Calculated properties

formula & symmetry & system & theory & remark & result & measured \\
\hline
PdAu9Ag2 & P4/mmm & neutral Au vacancy (site 3 of 4), 24-atom cell, from the pure elements & optB86b-vdW & doubtful: it includes the strain energy of another functional's geometry & ΔEf 0.81 eV & - \\
Ba5Sn2Bi & #140 & neutral Bi vacancy (V_{Bi}), 32-atom supercell & HSE06 hybrid DFT & - & electronic DOS in a window of about ±0.4 eV centered on the Fermi energy 0.455 states/eV per atom & - \\
Cu & Fm-3m & - & r2SCAN meta-GGA & - & electronic DOS in a window of about ±0.4 eV centered on the Fermi energy 0.283 states/eV per atom & - \\
Sc2Cu2In & P4/mbm & (100) surface, 10.7 Å film & SCAN+rVV10 & - & electronic DOS in a window of about ±0.2 eV centered on the Fermi energy 0.860 states/eV per atom & - \\
ilmenite-type CuVO3 & R-3 & Sb substituting for Cu, 1 in 8 & r2SCAN meta-GGA & doubtful: two programs disagree under PBEsol & substitution energy 0.78 eV & - \\
LaTaN2O & Pmc21 & Lu substituting for La (8-fold site), 1 in 8 & r2SCAN meta-GGA & - & a 8.113 Å; cell length b 5.683 Å; c-axis lattice parameter 5.700 Å; average nearest-neighbor distance at the 8-coordinate dopant site 2.579 Å; relative change in volume per atom -1.386 % & - \\
chalcopyrite silver aluminium telluride & - & Sn replacing Te (Sn_{Te}), sublattice concentration 1/16 & HSE06 hybrid DFT & doubtful & computed largest energy gap near the Fermi level 0.969 eV & undoped AgAlTe2 (chalcopyrite, I-42d): band gap = 2.27 eV (direct) \\
Y4C2Te & #166 & - & r2SCAN meta-GGA & - & electronic DOS in a window of about ±0.2 eV centered on the Fermi energy 0.463 states/eV per atom & - \\